Calculations on the homogeneous gas reaction in which IrCl(CO)<sub>3</sub> oxidatively adds HI to afford IrHClI(CO)<sub>3</sub> with ωB97M-V//ωB97X-D3(BJ) (remark: this method missed its lab check on transition metals' reaction enthalpies; the path may end in a higher isomer of the product) yield a reaction enthalpy at 298 K of -72.6 kJ/mol, a Gibbs energy of reaction at 100 °C and 1 bar of -15.4 kJ/mol, a Gibbs energy of reaction at 200 °C and 1 bar of 0.4 kJ/mol, a Gibbs energy of reaction at 300 °C and 1 bar of 16.1 kJ/mol and a Gibbs energy of reaction at 400 °C and 1 bar of 31.8 kJ/mol. Calculations on gas-phase ligand exchange between ScBr<sub>3</sub> and SiH<sub>2</sub>I<sub>2</sub> to form ScBr<sub>2</sub>I and SiH<sub>2</sub>BrI with r2SCAN-D4//ωB97X-D3(BJ) (remark: not checked against measurements) yield a reaction enthalpy at 298 K of 2.1 kJ/mol. With CCSD(T)//ωB97X-D3(BJ), we obtain for the vapor-phase conversion of WO₂Cl₂ and SiH₂Cl₂ into WH(O)₂Cl and SiHCl₃ by exchange of ligands (remark: not checked against measurements) a reaction enthalpy at 298 K of 34.6 kJ/mol. Calculations on the gas-phase ligand exchange Rh(acac)(cod) + SiH3N(CH3)2 → Rh(N(CH3)2)(cod) + SiH3OC(CH3)(CHC(CH3)(O)) (acac: acetylacetonate, cod: 1,5-cyclooctadiene) with ωB97M-V//ωB97X-D3(BJ) (remark: not checked against measurements) yield a reaction enthalpy at 298 K of 165.5 kJ/mol, a Gibbs energy of reaction at 100 °C and 1 bar of 160.1 kJ/mol, a Gibbs energy of reaction at 200 °C and 1 bar of 158.8 kJ/mol, a Gibbs energy of reaction at 300 °C and 1 bar of 157.4 kJ/mol and a Gibbs energy of reaction at 400 °C and 1 bar of 156.1 kJ/mol.